Simulation summary

h-BN [P63/mmc], Au on B's site, with the pure elements as reservoirs by r2SCAN+rVV10 with HSE06 band edges (remark: not converged with the cell's size; not checked against measurements) -> formation energy with Fermi level in mid gap 10.12 eV, most stable charge with Fermi level in mid gap 0.00 e
w-AlN, B_Al, with the pure elements as reservoirs by rev-vdW-DF2 with HSE06 band edges (remark: not checked against measurements) -> formation energy with Fermi level in mid gap 2.09 eV, most stable charge with Fermi level in mid gap 0.00 e
alpha-Al2O3, Au_i, with the pure elements as reservoirs by rev-vdW-DF2 with HSE06 band edges (remark: a lower state may be missing; the guest may have taken a host atom's site; not checked against measurements) -> formation energy with Fermi level in mid gap 11.34 eV, most stable charge with Fermi level in mid gap 1 e
O6Pb2TiZr [R3m], Mo_i, with the pure elements as reservoirs by r2SCAN with HSE06 band edges (remark: a lower state may be missing; not checked against measurements) -> formation energy with Fermi level in mid gap 1.88 eV, most stable charge with Fermi level in mid gap 4 e